Computed values

Within r2SCAN molecular dynamics, one impact of a neutral 25 eV Ar atom on Ge(100)-(2×1) surface with all dimers doubly occupied by Cl (one per dimer atom) (0° incidence, targeted 0.1 Å from the highest atom, which is Cl, passing 0.10 Å from Cl 2.0 Å over the top and 0.69 Å from Ge level with the top, 0 K slab) (remark: one trajectory, not a mean) is found to have an Ar projectile depth at deepest penetration (from the topmost host atom, positive downward) of -3.17 Å, a r_min(projectile–Cl) over the trajectory of 1.57 Å, a max. recoil energy (target Ge atoms) of 11.92 eV and a max. recoil energy (target Cl atoms) of 11.13 eV. Within r2SCAN molecular dynamics, one impact of a neutral 50 eV Ar atom on single-layer MoS2 nanosheet (polar angle of incidence 75°, impact parameters of 1.74 Å and 1.81 Å with respect to two first-layer S atoms, surface temperature 0 K) (remark: one trajectory, not a mean) is found to have an Ar projectile depth at deepest penetration (from the topmost host atom, positive downward) of -1.84 Å, a r_min(projectile–S) over the trajectory of 2.02 Å, a max. recoil energy (target S atoms) of 1.33 eV and a max. recoil energy (target Mo atoms) of 0.35 eV. One impact of a neutral 25 eV Ar atom on α-cristobalite SiO2(101) bearing 4.9 single silanol groups per nm² (incident along the normal, aimed at a point 0.1 Å from the highest Si atom, on a line that passes 0.87 Å from O at the top and 1.68 Å from H 0.1 Å above the top, slab at 0 K) was studied in r2SCAN molecular dynamics (remark: one trajectory, not a mean), where its Ar projectile depth at deepest penetration (from the topmost host atom, positive downward) equals 0.14 Å, its r_min(projectile–H) over the trajectory equals 2.17 Å, its r_min(projectile–O) over the trajectory equals 1.72 Å and its r_min(projectile–Si) over the trajectory equals 1.91 Å. Within r2SCAN molecular dynamics, one impact of a neutral 50 eV Ar atom on pristine W(110) (polar angle of incidence 30°, impact parameters of 1.73 Å and 0.96 Å with respect to two first-layer W atoms, surface temperature 0 K) (remark: one trajectory, not a mean) is found to have an Ar projectile depth at deepest penetration (from the topmost host atom, positive downward) of -0.61 Å, a r_min(projectile–W) over the trajectory of 1.44 Å and a max. recoil energy (target W atoms) of 14.54 eV.